{"formula": "W(110) (clean surface)", "case": "reaction [S]* + HfCl4 → Cl* + [S]HfCl3* at a full inhibitor layer of benzenethiol (bound by PhSH → C6H5* + S* + ½ H2; 2.0 per nm²), cell footprint 1.48 nm²", "xc": "rev-vdW-DF2//r2SCAN+rVV10", "remark": "not checked against measurements", "E_TS − E(separated reactants) [eV]": -0.93, "activation energy from the adsorbed state [eV]": 0.17, "reaction energy with the products still adsorbed, referenced to the separated reactants [eV]": -1.02, "ΔE_r for non-interacting reactants going to non-interacting products [eV]": 3.58}
{"formula": "a-Si3N4 with 4.3 NH2/nm² and 4.3 NH/nm²", "case": "reaction N-H* + HfCp2Cl2 → N-Hf(C5H5)2Cl* + HCl (HfCp2Cl2 = dichlorobis(cyclopentadienyl)hafnium) at a full inhibitor layer of acetylacetone (enol) (bound by Hacac + NH2* → C5H7O2* + NH3; 3.4 per nm²), cell footprint 1.16 nm²", "xc": "r2SCAN+rVV10", "remark": "not checked against measurements; from a constrained structure, not a true saddle; its edge-sharing tetrahedra may be unusually reactive; one patch of a glass that a learned potential made; the slab has a lower form", "E_TS − E(separated reactants) [eV]": 8.27, "activation energy from the adsorbed state [eV]": 9.00, "ΔE_TS, inhibited minus uninhibited surface, each at its best site [eV]": 8.28}
{"formula": "amorphous Al2O3 with 7.2 OH/nm²", "case": "reaction O-H* + AlMe2(OiPr) → O-AlMe2* + iPrOH (AlMe2(OiPr) = isopropoxodimethylaluminium) at a full inhibitor layer of acetylacetone (enol) (bound by Hacac + OH* → C5H7O2* + H2O; 3.6 per nm²), less one molecule per cell,, cell footprint 1.11 nm²", "xc": "HSE06-D3(BJ)//r2SCAN+rVV10", "remark": "not checked against measurements; from a constrained structure, not a true saddle; one patch of a glass that a learned potential made; the slab has a lower form", "E_TS − E(separated reactants) [eV]": -0.74, "activation energy from the adsorbed state [eV]": 0.61, "ΔE_TS, inhibited minus uninhibited surface, each at its best site [eV]": 1.67}
{"formula": "amorphous SiO2 with 4.1 OH/nm²", "case": "reaction O-H* + Ru(tmm)(CO)3 → O-Ru(CO)3(tmm·H)* (Ru(tmm)(CO)3 = tricarbonyl(trimethylenemethane)ruthenium) at a full inhibitor layer of butylphosphonic acid (bound by BuPO3H2 + OH* → PC4H10O3* + H2O; 3.4 per nm²), cell footprint 1.45 nm²", "xc": "HSE06-D3(BJ)//r2SCAN+rVV10", "remark": "not checked against measurements; a structure isn't fully relaxed; from a constrained structure, not a true saddle; one patch of a glass that a learned potential made; the slab has a lower form", "E_TS − E(separated reactants) [eV]": 3.29, "activation energy from the adsorbed state [eV]": 4.04, "ΔE_TS, inhibited minus uninhibited surface, each at its best site [eV]": 3.17}
{"formula": "Mo(110) (clean surface)", "case": "reaction [C2H5O]* + Ru(tmm)(CO)3 → [C2H5O]Ru(tmm)(CO)2* + CO (Ru(tmm)(CO)3 = tricarbonyl(trimethylenemethane)ruthenium) at a full inhibitor layer of ethanol (bound by EtOH → C2H5O* + ½ H2; 5.9 per nm²), less one molecule per cell,, cell footprint 1.54 nm²", "xc": "rev-vdW-DF2//r2SCAN+rVV10", "remark": "not checked against measurements; a lower path may exist; from a constrained structure, not a true saddle; the reference layer relaxed to a lower form; the top may be a constrained point on the way into the layer", "E_TS − E(separated reactants) [eV]": 0.82}
{"formula": "amorphous SiO2 with one OH group to six Si (modelled as Si36O75H6)", "case": "reaction Si-O + H2 → Si-H + H-O of one molecule with one Si-O bond, lowest found in a search over such bonds", "xc": "PBE0-D3(BJ) on r2SCAN+rVV10 geometries", "remark": "barely checked against measurements; the glass is a bond-switching model; probably about 0.2 eV too low, to judge by coupled cluster on molecules", "transition state energy E_TS (referenced to the free gas and pristine glass) [eV]": 1.99}
{"formula": "bare Ru(0001)", "case": "reaction [C4H11O3P]* + Ru(PhEt)(Et-chd) → [C4H11O3P]Ru(PhEt)* + Et-chd (Ru(PhEt)(Et-chd) = (1-ethyl-1,4-cyclohexadiene)(ethylbenzene)ruthenium) at a full inhibitor layer of butylphosphonic acid (bound by BuPO3H2 → PC4H10O3* + ½ H2; 5.7 per nm²), less one molecule per cell,, 1.57 nm² cell", "xc": "optB88-vdW//r2SCAN+rVV10", "remark": "not checked against measurements; from a constrained structure, not a true saddle; the reference layer relaxed to a lower form", "E_TS − E(separated reactants) [eV]": 3.69, "activation energy from the adsorbed state [eV]": 4.70}
{"formula": "amorphous HfO2 with 6.7 OH/nm²", "case": "reaction O-H* + HfCl4 → O-HfCl3* + HCl at a full inhibitor layer of acetylacetone (enol) (bound by Hacac + OH* → C5H7O2* + H2O; 3.3 per nm²), cell footprint 1.19 nm²", "xc": "r2SCAN+rVV10", "remark": "not checked against measurements; one patch of a glass that a learned potential made; the top may be a constrained point on the way into the layer", "E_TS − E(separated reactants) [eV]": 0.00, "ΔE_TS, inhibited minus uninhibited surface, each at its best site [eV]": 1.65}
{"formula": "clean TiN (100) facet", "case": "reaction MoCl5 → MoCl4* + Cl* at a full inhibitor layer of bis(dimethylamino)dimethylsilane (bound by SiMe2(NMe2)2 → SiC4H12N* + C2H6N*; 1.1 per nm²), less one molecule per cell,, cell footprint 1.78 nm²", "xc": "r2SCAN+rVV10", "remark": "not checked against measurements", "E_TS − E(separated reactants) [eV]": -5.95, "activation energy from the adsorbed state [eV]": 0.87, "ΔE_TS, inhibited minus uninhibited surface, each at its best site [eV]": -0.32, "reaction energy with the products still adsorbed, referenced to the separated reactants [eV]": -7.03}
{"formula": "hydroxylated monoclinic ZrO2(-111), with 4.5 bridging OH per nm²", "case": "reaction [C4H9O]* + Ru(tmm)(CO)3 → [C4H9O]Ru(tmm)(CO)2* + CO (Ru(tmm)(CO)3 = tricarbonyl(trimethylenemethane)ruthenium) at a full inhibitor layer of butanal (bound by butanal + H* → C4H9O*; 3.0 per nm²), 1.33 nm² cell", "xc": "r2SCAN+rVV10", "remark": "not checked against measurements; an unconfirmed saddle", "E_TS − E(separated reactants) [eV]": 1.50, "activation energy from the adsorbed state [eV]": 2.09}
{"formula": "Cu(111) (clean surface)", "case": "reaction [C4H6O2]H* + RuO4 → [C4H6O2]ORuO2(OH)* at a full inhibitor layer of butanoic acid (bound by nPrCOOH → C4H7O2* + ½ H2; 6.1 per nm²), cell footprint 1.48 nm²", "xc": "optB88-vdW//r2SCAN+rVV10", "remark": "not checked against measurements; an unconfirmed saddle", "E_TS − E(separated reactants) [eV]": 0.60}
{"formula": "amorphous Ta2O5 with 4.7 OH/nm²", "case": "reaction Ru(tmm)(CO)3 → Ru(tmm)(CO)2* + CO (Ru(tmm)(CO)3 = tricarbonyl(trimethylenemethane)ruthenium) at a full inhibitor layer of acetic acid (bound by AcOH + OH* → C2H3O2* + H2O; 3.9 per nm²), less one molecule per cell,, cell footprint 1.27 nm²", "xc": "ωB97M-V//r2SCAN+rVV10", "remark": "not checked against measurements; from a constrained structure, not a true saddle; one patch of a glass that a learned potential made; the slab has a lower form", "E_TS − E(separated reactants) [eV]": 0.64, "activation energy from the adsorbed state [eV]": 1.86, "ΔE_TS, inhibited minus uninhibited surface, each at its best site [eV]": 0.01}